Computed values

Compound; Space group; Case; Functional; Remark; Result
hydroxylated (-111)-oriented monoclinic HfO2 surface with 2.3 × 10¹⁴ terminal and 2.3 × 10¹⁴ bridging OH per cm²; -; "band of the antisymmetric stretch of H bonded to Hf and Si (mixed with the symmetric stretch of H bonded to Hf and Si; the higher in wavenumber of 2 such; one mode per cell) at the reacting site after the step O-H* + SiH3(NSi2H6) → O-SiH3* + disilazane, A_cell = 1.3 nm²"; DFT-PBEsol; "not checked against measurements; the product may have lower forms"; IR band intensity per simulation cell (electric field along the surface normal) 34 km/mol
cubic ZrC; Fm-3m; boron interstitial defect (B_i), most favorable position, B surrounded by 3 C and 1 Zr atoms, supplied by B2H6 decomposition with H2 evolution; PBEsol on rescaled r2SCAN geometries; not checked against measurements; "heat of solution without zero-point correction 2.43 eV; heat of solution with the ZPE correction calculated in r2SCAN 2.12 eV"
monoclinic ZnGaInO4; P2/m; lithium–magnesium defect pair (Li_Zn–Mg_Zn), Ga and Zn ordered in rows, charge 0, spin 1/2, about C1 symmetry, nucleus: Zn with 4 O at 1.97 to 2.03 Å, 2.03 Å from the atom with the most spin; DD-PBE0 on HSE06 geometries; -; "quadrupole coupling constant of ⁶⁷Zn 13.4 MHz; net spin within the atom's Voronoi cell -0.001 electrons"
AlN; -; sulfur–vacancy defect pair (S_N–V_Al), charge 0, spin 1, about Cs symmetry, nucleus: N with 3 Al at 1.88 to 1.89 Å, with the most spin, mean of 2 alike; r2SCAN on HSE06 geometries; -; "¹⁴N NQCC 5.27 MHz; net spin within the atom's Voronoi cell 0.798 electrons"
β-Si3N4(0001) with 6.0 NH2/nm² and 6.0 NH/nm²; -; "band of the C-H stretch of CH2 bonded to two C (the lower in wavenumber of 2 such; one mode per cell) at the reacting site after the step Ru(chd)(CO)3 → Ru(chd)(CO)2* + CO (chd = 1,3-cyclohexadiene), A_cell = 1.5 nm²"; rev-vdW-DF2; "such values missed their lab check in r2SCAN+rVV10; the product may have lower forms"; harmonic wavenumber 2869 1/cm
α-cristobalite SiO2(101) with 4.9 single silanols per nm²; -; band of the O-H stretch of hydrogen-bonded OH bonded to Hf and Si (one mode per cell) at the reacting site before the step O-HfCl3* + H2Se → O-HfCl2(SeH)* + HCl (earlier: HfCl4 binds at O-H and loses Cl as HCl), 1.6 nm² cell; rev-vdW-DF2; not checked against measurements; IR band intensity per simulation cell (electric field along the surface normal) 1.0 km/mol
reaction Al(CH3)(Cp)* → Al(CH3)* + (Cp)* on Al-terminated Ni2Al3(10-11); -; -; RPBE//rev-vdW-DF2; -; reaction barrier measured from the adsorbed reactant 0.18 eV
amorphous oxide with a metal composition of In:Ga:Zn = 1:2:1; -; O atom (neighbours In at 2.10 Å (which has 5 O), In at 2.14 Å (6 O), In at 2.19 Å (6 O), In at 2.23 Å (6 O)), quenched, defect-free, sample ID 5, 1 eV broadening applied, energy calibrant: measured ZnO peak; r2SCAN with a full core hole; "such values missed their lab check; a learned potential made the glass"; "oxygen K-edge XAS onset (0.25 Mb cross-section threshold) 531.80 eV; O K-edge XAS intensity-weighted average energy (IWAE, 528–548 eV) 538.21 eV; position of the 1st of 3 absorption peaks at the O K edge 533.9 eV; O K-edge XAS peak position (peak 2 of 3) 537.2 eV; O K-edge XAS peak energy E_peak (3rd of 3) 539.4 eV"
cubic AlAs; F-43m; Zn substituting for Al at the Al core of a 90° Shockley partial, Burgers vector 1/6⟨112⟩, line along ⟨110⟩, glide plane (111), core structure: glide set, with the double-period reconstruction, one defect per 16.1 Å of line; DFT-r2SCAN; "this method missed its lab check in Si; includes the potential of a charged line, which depends on the cell"; "segregation energy to the dislocation with E_F at VBM + 0.78 eV, sign chosen so that positive means attraction 0.94 eV; segregation energy to the dislocation with E_F at VBM + 1.29 eV, sign chosen so that positive means attraction -0.08 eV"
amorphous oxide with a metal composition of In:Ga:Zn = 10:1:1; -; "Zn atom (bonded to 4 O; 2.83 Å from the defect) at an O vacancy with one H 2.7 Å away (charge -1; as H on metal; the missing O was bonded to 3 In; the metals nearest to the vacant site are Ga at 1.6 Å, In at 2.1 Å, In at 2.1 Å, In at 2.2 Å and In at 3.9 Å)"; DFT-r2SCAN; "not checked against measurements; a learned potential made the glass; it may ionize in a larger cell; metals trap two of the electrons, and in HSE06 such forms are almost never as stable as charge +1; without the cell's charged background, about 0.2 eV higher per unit of positive charge; with the core hole its sign may differ"; "Zn 1s XPS binding energy shift (initial-state approximation) referenced to the mean of all Zn sites in the defect-free film 0.28 eV; initial-state chemical shift of the Zn 1s XPS binding energy from the same atom's defect-free value 0.02 eV"
diffusion of the pair of substitutional P and a vacancy on Ni sites along the Σ5 (310)[001] symmetric tilt grain boundary in CsCl-type NiAl; -; -; DFT-PBEsol; "not checked against measurements; a lower path may exist"; migration energy along [001] 1.24 eV
solid C12H24B3N3 (SMILES C1CCN2B(C1)N1CCCCB1N1CCCCB21); -; molecular solid, space group C2/c, 4 f.u. per primitive cell, ordered approximation to the disordered crystal; r2SCAN-D4//rev-vdW-DF2; the same calculation in rev-vdW-DF2 missed its lab check on differences between like compounds; "static-lattice sublimation energy 108.6 kJ/mol; latent heat of sublimation at 298 K, estimated by subtracting 2RT from the static energy 103.6 kJ/mol; D4 dispersion correction to the static sublimation energy 77.3 kJ/mol"